DFT results

Task: estimate the r2SCAN+rVV10 result for a single Cu adatom on a pseudomorphic Cu monolayer on Ir(111) (remark: the added element's arrangement is assumed).
Answer: shortest distance to an Cu atom at the most stable adsorption site 2.34 Å, perpendicular height over the clean surface's highest atom, in the most favorable site 1.68 Å, Bader charge at the lowest-energy site -0.01 e, absolute value of the Hirshfeld-projected spin moment on the adatom, most stable site 0.00 μB and hcp-hollow energy minus fcc-hollow energy 0.035 eV

Q: What does ωB97M(2)//PBE0-D3(BJ) give for the gas-phase reaction Zr(NMe2)3 → Zr(NMe2)2 + NMe2 (remark: not checked against measurements; a ground state's spin is unsure)?
A: The DH_298 (bond dissociation enthalpy) is 385.2 kJ/mol.

Q: What does r2SCAN give for a Zn atom (bonded to 5 O; 2.98 Å from the defect) at an O vacancy holding two H (charge +2; as one H on metal and a hydroxyl; the missing O was bonded to 3 In and 1 Ga; nearest metals In at 2.1 Å, In at 2.2 Å, Ga at 2.3 Å, In at 2.4 Å and Ga at 3.4 Å) in glassy InGaZnO4 (remark: not checked against measurements; a learned potential made the glass; without the cell's charged background, about 0.2 eV higher per unit of positive charge; with the core hole its sign may differ)?
A: The Zn 1s binding energy shift without final-state effects, relative to the Zn average in the defect-free film is 0.00 eV and the Zn 1s BE shift (initial state only, same atom, defective minus pristine) is -0.07 eV.

Q: What does rev-vdW-DF2 give for the splitting of surface-bound MoNF2 into surface-bound MoNF and one fluorine adatom on the (001) face of beta-Mo2N terminated by molybdenum and nitrogen?
A: The Mo-F bond length in the transition state (breaking bond) is 2.83 Å, the magnitude of the imaginary frequency at the transition state in the rigid-slab approximation is 70 cm⁻¹, the net Bader charge of the adsorbate at the transition state is -1.27 e and the zero-point vibrational energy correction to the forward reaction barrier is -0.03 eV.

Task: estimate the r2SCAN + T-matrix and Boltzmann transport result for Nb on Ga's site in zinc-blende GaAs [F-43m] (neutral, 2 unpaired electrons, 1e20 defects/cm³) (remark: this method missed its lab check; leaves out scattering by the defect's spin or reorientation).
Answer: lattice thermal conductivity at 300 K with a boundary scattering length of 20 nm 6.26 W/mK, lattice thermal conductivity at 300 K with a boundary scattering length of 100 nm 12.9 W/mK and lattice thermal conductivity at 300 K with a boundary scattering length of 1000 nm 22.7 W/mK

Q: What does RPBE//r2SCAN+rVV10 give for the etch step (*O)SiF3 + HF(g) + HF(g) → *OH + HF(g) + SiF4(g) (HF breaking the last Si-O back bond, with a second HF as the proton's relay; once the site has reacted with 2 HF) on amorphous SiO2 slab with an areal density of 4.1 OH per nm² (starting geometry around one Si atom: Si-F bonds of 1.57, 1.57 and 1.57 Å, Si-O bond of 1.59 Å, in a cell of 1.45 nm²) (remark: not checked against measurements; one patch of a glass that a learned potential made; one site of one small amorphous model; the surface is metastable, as it has a lower form)?
A: The co-adsorption energy of both molecules before reaction (negative if bound) is -0.78 eV, the overall reaction energy, separated reactants to separated products is -0.37 eV, the lowest reaction energy found among the sites, separated reactants to separated products is -0.26 eV, the energy of reaction from the isolated reactants to the adsorbed products, without desorption is -0.11 eV and the E_des,total (both gaseous products) is -0.27 eV.

Q: What does r2SCAN give for an In atom (neighbours O at 2.13, 2.16, 2.22, 2.26 and 2.36 Å; nearest metal Zn at 3.09 Å; 2.0 Å from the defect) with the most spin in its sphere at an O vacancy (charge +1; the missing O was bonded to 1 In and 2 Zn; nearest metals In at 2.0 Å, Zn at 2.1 Å, Zn at 2.2 Å, In at 3.3 Å and Ga at 3.5 Å) in amorphous oxide with a metal composition of In:Ga:Zn = 3:1:2 (remark: a learned potential made the glass; this form is never the stable one in HSE06)?
A: The l = 0 component of the spin population in the atom's PAW augmentation sphere is 0.090 electrons, the p-electron spin moment of the atom within its PAW sphere is 0.062 electrons and the d contribution to the atomic spin moment inside the PAW sphere is 0.006 electrons.

Q: What does r2SCAN give for silver on a lattice site in molybdenum [Im-3m, No. 229] (remark: not checked against measurements)?
A: The impurity formation energy of Ag with μ_Ag = E_bulk(Ag) is 2.06 eV.